Calculated properties

interstitial H near the interface of Si3N4 on the polar faces of Al0.25Ga0.75N, 2.0 Å into the Al0.25Ga0.75N from interface 2, the N face, (000-1), of Al0.25Ga0.75N against Si3N4, bonded to 1 N at charge +1, bonded to 3 Al at charge -1 by DFT-HSE06 (remark: one site in one model; this method missed its lab check) => isotropic N-14 hyperfine coupling constant of the atom with the largest spin density, charge state 0 14.8 MHz
cleavage of the Al(C2H5)2–dmap bond of adsorbed Al(C2H5)2(dmap) on the Al-terminated (10-11) surface of Ni2Al3, dmap: 1-dimethylamino-2-propoxide by optB88-vdW//rev-vdW-DF2 (remark: this method puts whole depositions too far uphill) => reaction energy for separately adsorbed reactants and products -0.08 eV
amorphous Ga-Zn-O with Ga:Zn = 1:1, Zn atom (with a share of the trapped electrons; neighbours O at 1.98, 1.98 and 2.28 Å; nearest metal Ga at 2.38 Å; 2.39 Å from the defect) at interstitial H (charge -1; as a hydroxyl; nearest metals Ga at 2.3 Å, Zn at 2.4 Å, Zn at 2.6 Å, Zn at 2.7 Å and Zn at 2.9 Å) by LAK ΔSCF on r2SCAN geometries (remark: not checked against measurements; a learned potential made the glass; metals trap two of the electrons; without the cell's charged background, about 0.2 eV higher per unit of positive charge) => ΔBE(Zn 2p) relative to the Zn mean in the defect-free film -0.18 eV
monoclinic ZrO2, substitutional La on the Zr site adjacent to substitutional Ti on the Zr site (La_Zr–Ti_Zr), charge -2, spin 1/2, about C1 symmetry, nucleus: O with 1 Ti at 2.02 Å and 2 Zr at 2.02 to 2.14 Å, 2.02 Å from the atom with the most spin by DD-PBE0 on HSE06 geometries => isotropic hyperfine parameter a for ¹⁷O 2.32 MHz, ¹⁷O dipolar hyperfine coupling T (A∥ = a_iso + 2T) -1.68 MHz, ¹⁷O quadrupolar coupling constant CQ -0.54 MHz, atomic spin population (Voronoi partitioning) 0.010 electrons
bilayer of GaSe-type GaInTe2 (Te-Ga-In-Te from the bottom) sliding from AbbA BaaB to AbbA CbbC stacking, bottom-up stacking notation, uppercase anions by optB86b-vdW (remark: not checked against measurements) => a (fixed at the monolayer value) 4.192 Å, Δ(V_vac,top − V_vac,bottom) -22.0 mV, switchable vertical polarization in 2D (half the absolute difference in areal dipole density between the two states) 0.098 pC/m
transition state of the gas-phase silylation Ni(Me-amd)2 + Si2H6 → Ni(Me-amd)(SiH3) + SiH3N(C(CH3)(NCH3))(CH3), triplet path; Me-amd: N,N'-dimethylacetamidinate by ωB97X-D3(BJ) => bond-forming Si···N distance 1.84 Å, Mayer bond index for the forming Si-N bond 0.81
amorphous Ga-Zn oxide (Ga:Zn = 2:1), O atom (bonded to 3 Ga; 2.65 Å from the defect) at an O vacancy holding two H (charge +2; as one H on metal and a hydroxyl; the missing O was bonded to 2 Ga and 1 Zn; nearest metals Zn at 1.7 Å, Ga at 1.8 Å, Ga at 3.1 Å, Ga at 3.3 Å and Ga at 3.3 Å) by DFT-r2SCAN (remark: such values missed their lab check; a learned potential made the glass; includes a lasting rearrangement of the glass) => ¹⁷O quadrupole coupling C_Q (eQV_zz/h) 5.37 MHz, asymmetry parameter η of the electric field gradient tensor 0.34
OH/H-terminated Si0.5Ge0.5(100) (OH on Si and H on Ge of each dimer, alternating sides along the row), surface Ge atom (bonded to O, Ge and 2 Si; 2.8 Å below the adsorbate-free surface's top heavy atom) beside reacted F2 (split into 2 × F (on Si)), at a coverage of 0.82/nm² by HSE06 ΔSCF on r2SCAN+rVV10 geometries (remark: one random arrangement of the alloy; a 3p hole stands in for the 3d one; other products may be lower) => binding energy Eb of the germanium 3d5/2 level with respect to the vacuum level of the surface without adsorbates (calibrated to one measured line) 34.20 eV, Ge 3d5/2 core-level shift with respect to the substrate line 0.78 eV